Calculated properties

Task: estimate the r²SCAN+D4 result for C2H5F6N2Bi [P21/c, No. 14] (remark: without LO-TO splitting).
Answer: highest-frequency Γ mode without LO–TO splitting 3410 1/cm